Simulation summary

When 1T-HfSe2 (P-3m1) is calculated with rev-vdW-DF2, the volume is 24.8 Å³ per atom.
We ran DFT-r2SCAN on MoNbAs2 (Pc, No. 7) (SL with (m, n) = (2, 2)) and found that its volume is 16.8 Å³ per atom.
When Pd4Al3Ga3 (P2/m) (1 + 1 superlattice) is calculated with PET-OMat-S (machine-learned potential), the volume is 16.6 Å³ per atom.
We ran DFT-PBEsol on GaAlSe3 (Pmm2, No. 25) (SL with (m, n) = (2, 2)) and found that its volume is 24.5 Å³ per atom.